Computed values

Q: What does DFT-r2SCAN give for the (311) surface of HoRh2 (Fd-3m)?
A: The work function Φ is 3.86 eV.

Task: estimate the DFT-HSE06 result for Lu7HfW8O32 (C2) (remark: the magnetic order is undecided).
Answer: max. atomic moment 0.55 μB, μ_0M_s 0.10 T and energy of the lowest non-ferromagnetic order relative to the ferromagnetic state -1 meV per magnetic atom